Computed values

- Rb2NaBiCl6 (P4/mmm): PET-MAD-S 1.6 (machine-learned potential) formation energy -1.77 eV atom⁻¹
- AsAl2BN4 (#8): optB88-vdW (remark: doubtful: it includes the strain energy of another functional's geometry) formation energy -0.64 eV atom⁻¹
- HfZrNbN3 (I4mm): rSCAN (remark: doubtful: it includes the strain energy of another functional's geometry) formation energy -1.76 eV atom⁻¹
- MgCdSe2 (#156): vdW-DF2 formation energy -1.09 eV atom⁻¹